First-principles data

Calculations on Sr2UN3Br in P-6m2 with r2SCAN, for its lowest face yield a surface formation energy per unit area of 0.51 J m-2 and a surface IP of 5.17 eV.

With DD-r2SCANH with spin-orbit coupling, we obtain for NaLiCdO2 in I212121 a calculated band gap of 3.58 eV.